tetragonal MnAu2 (I4/mmm), (001) surface plane, 8.7 Å film by DFT-r2SCAN → DOS within ~0.2 eV of EF 0.375 states/eV per atom, spin polarization near EF -29.92 %, largest local spin magnetic moment μ_spin 4.225 Bohr magnetons
monoclinic Mo2CoS4 (C2/m), (100) surface plane, 16.6 Å film by DFT-PBE → DOS within ~0.2 eV of EF 0.558 states/eV per atom
orthorhombic W2MoSi6 (Immm), (001) surface plane, 14.5 Å film by DFT-PBE → DOS within ~0.2 eV of EF 0.434 states/eV per atom
trigonal Pt2Rh (P-3m1), (0001) surface plane, 13.6 Å film by WC → DOS within ~0.2 eV of EF 2.053 states/eV per atom